HISS run on 4H-SiC [P63mc], Al on Si's site next to interstitial H, on the quasi-cubic site of Si, net spin 1 μB at charge -1 and 0 μB at charge -2 (remark: one charge is never the lowest (negative U); the pair isn't bound at some charges; such barriers missed their lab check, and real ones can be far lower) finished: ΔEb for electron capture, q = -1 (classical, from potential energy curves along the configuration coordinate) = 0.19 eV, Marcus electron-capture barrier, q = -1 = 0.24 eV, Eb (Marcus), hole capture, q = -2 = 0.32 eV
HSE06 run on zinc-blende indium phosphide, Pd-on-In substitution (Pd_In), spin magnetic moments of 2 and 3 μB in charge states +1 and 0, respectively (remark: the same atoms are lower as another defect; the spin is unsure; from an extrapolated curve; such barriers missed their lab check, and real ones can be far lower) finished: ΔEb for hole capture, q = 0 (classical, from potential energy curves along the configuration coordinate) = 0.00 eV
r2SCAN run on monoclinic zirconium dioxide [P21/c], Mn-on-Zr substitution (Mn_Zr), spin magnetic moments of 4 and 3 μB in charge states +1 and 0, respectively (remark: the spin is unsure; the host also self-traps holes; from an extrapolated curve; such barriers missed their lab check, and real ones can be far lower) finished: ΔEb for hole capture, q = 0 (classical, from potential energy curves along the configuration coordinate) = 0.16 eV, Eb (Marcus), hole capture, q = 0 = 0.17 eV
HSE06 run on zinc-blende gallium phosphide [F-43m], Ga-on-P antisite defect (Ga_P), spin magnetic moments of 1 and 0 μB in charge states -1 and -2, respectively (remark: such barriers missed their lab check, and real ones can be far lower) finished: ΔEb for electron capture, q = -1 (classical, from potential energy curves along the configuration coordinate) = 0.43 eV, Marcus electron-capture barrier, q = -1 = 0.51 eV, Eb (Marcus), hole capture, q = -2 = 0.79 eV